Calculated properties

BiSbTe3, nanosheet, biaxial strain ε∥ = -1.5% by DFT (PBEsol) => minimum optical phonon frequency ω_min at the Γ point (imaginary modes negative) 43.00 cm^-1
magnesium hafnium oxide MgHf2O5 (space group Cmcm) by MACE-MPA-0 (machine-learned potential) => minimum optical phonon frequency ω_min at the Γ point (imaginary modes negative) 61.38 cm^-1
matlockite-type BaFI (space group P4/nmm), -2.25% uniaxial strain along [110] by DFT (r2SCAN) (remark: doubtful: it relaxed to a cell whose proportions differ from the given one's by over 8%) => minimum optical phonon frequency ω_min at the Γ point (imaginary modes negative) 62.80 cm^-1, average electronic part of the relative permittivity 3.464, orientationally averaged refractive index in the long-wavelength limit 1.861
molybdenum phosphide MoP (space group P63/mmc), biaxial ε∥ = +1%, (0001) plane by DFT-LDA => minimum optical phonon frequency ω_min at the Γ point (imaginary modes negative) 181.1 cm^-1
cobalt chromium fluoride CoCrF4 (space group Cmmm) by SevenNet-l3i5 (machine-learned potential) => minimum optical phonon frequency ω_min at the Γ point (imaginary modes negative) -114.4 cm^-1
NiCu3Al (space group R3m) by PET-OMat-S (machine-learned potential) => minimum optical phonon frequency ω_min at the Γ point (imaginary modes negative) 75.95 cm^-1
ordered Mg0.5Hg0.5S (space group R3m), biaxial ε∥ = -1.5%, (0001) plane by vdW-DF-cx => minimum optical phonon frequency ω_min at the Γ point (imaginary modes negative) 44.60 cm^-1
strontium cadmium selenide SrCd3Se4 (space group Pm-3m) by PET-OMat-S (machine-learned potential) => minimum optical phonon frequency ω_min at the Γ point (imaginary modes negative) 28.23 cm^-1
anti-CdI2-type Ti2O (space group P-3m1) by GFN1-xTB (tight binding) => minimum optical phonon frequency ω_min at the Γ point (imaginary modes negative) 156.5 cm^-1
tungsten hafnium telluride WHfTe4, nanosheet, biaxial strain ε∥ = +1% by MACE-MPA-0 (machine-learned potential) => minimum optical phonon frequency ω_min at the Γ point (imaginary modes negative) 50.16 cm^-1
ferroelectric TaLiO3, +1.5% uniaxial deformation along [11-20] by DFT (PBEsol) => minimum optical phonon frequency ω_min at the Γ point (imaginary modes negative) 137.9 cm^-1
WAl intermetallic (space group P-6m2) by EAM (force field) (remark: doubtful: it relaxed to a cell whose proportions differ from the given one's by over 8%) => minimum optical phonon frequency ω_min at the Γ point (imaginary modes negative) 86.44 cm^-1